Computed values

According to r²SCAN+rVV10, against HSE06's band edges, Zn on As's site in monoclinic As2Se3 [P21/c] has a defect donor level below the conduction band edge of 1.57 eV, a defect acceptor level above the valence band edge of 0.43 eV, a defect emission peak energy of 1.40 eV and a classical energy barrier to non-radiative capture at the defect of 2.54 eV.
At the r²SCAN, against HSE06's band edges level, a F substitutional on O in La3Ga5O12 [Ia-3d] shows a defect donor level below the conduction band edge of 0.21 eV and a distance of the deepest charge transition level from the closer band edge of 0.21 eV.
At the r²SCAN, against HSE06's band edges level, interstitial Se in BeZnSi2P4 [I-4] shows a defect donor level below the conduction band edge of 1.42 eV and a distance of the deepest charge transition level from the closer band edge of 0.56 eV.
According to r²SCAN+rVV10, against HSE06's band edges, a Ge substitutional on P in Al2BiP [I-42d] has a defect donor level below the conduction band edge of 1.32 eV, a defect acceptor level above the valence band edge of 0.41 eV and a distance of the deepest charge transition level from the closer band edge of 0.41 eV.
According to r²SCAN, against HSE06's band edges, a Sb substitutional on Zr in cubic ZrW2O8 [P213] has a defect donor level below the conduction band edge of 1.83 eV, a defect acceptor level above the valence band edge of 3.36 eV and a distance of the deepest charge transition level from the closer band edge of 1.83 eV.
At the r²SCAN, against HSE06's band edges level, a Ti substitutional on Sc in YSc3O6 [P21/m] shows a defect donor level below the conduction band edge of 1.20 eV and a distance of the deepest charge transition level from the closer band edge of 1.20 eV.
According to r²SCAN, against HSE06's band edges, interstitial K in HfZrO4 [P-4m2] has a defect donor level below the conduction band edge of 1.12 eV, a distance of the deepest charge transition level from the closer band edge of 1.12 eV and a defect acceptor level above the valence band edge of 5.37 eV.
According to a hydrogen-like model (on r²SCAN's band mass), interstitial Al in In4GeS4 [Pa-3] (remark: a hydrogen-like estimate) has a defect donor level below the conduction band edge of 0.02 eV.